First-principles data

monoclinic Ta₅SbAs₃ (Cm, No. 8) was studied in DFT (PBEsol), where its density of states N(E) averaged over approximately E_F ± 0.2 eV equals 0.330 states/eV per atom.
Pd4Ni3 (R-3m) was studied in r²SCAN+rVV10, where its density of states N(E) averaged over approximately E_F ± 0.2 eV equals 0.903 states/eV per atom, its spin polarisation in the vicinity of the Fermi level equals -67.26 % and its maximum atom-resolved spin moment equals 1.126 μ_B.
rutile-type WO₂ ((001)-plane biaxial strain: +2.4%) was studied in DFT (PBEsol) (remark: doubtful), where its density of states N(E) averaged over approximately E_F ± 0.2 eV equals 0.230 states/eV per atom.
ScTaP2Cl2 (R-3m) was studied in DFT (PBE), where its density of states N(E) averaged over approximately E_F ± 0.2 eV equals 0.539 states/eV per atom.
Within rev-vdW-DF2, HfFeGe (P-62m) (-2% biaxial strain in the (10-10) plane) is found to have a density of states N(E) averaged over approximately E_F ± 0.2 eV of 0.550 states/eV per atom.
Within DFT (PBEsol), monoclinic RuCo₅Ni (Cm, No. 8) is found to have a density of states N(E) averaged over approximately E_F ± 0.2 eV of 1.460 states/eV per atom, a spin polarisation in the vicinity of the Fermi level of -39.86 % and a maximum atom-resolved spin moment of 1.737 μ_B.
Within rSCAN, B2 SiRu (remark: doubtful) is found to have a density of states N(E) averaged over approximately E_F ± 0.2 eV of 0.107 states/eV per atom.
cubic BaPbO₃ (Pm3̄m, No. 221) was studied in vdW-DF (remark: doubtful), where its density of states N(E) averaged over approximately E_F ± 0.2 eV equals 0.228 states/eV per atom.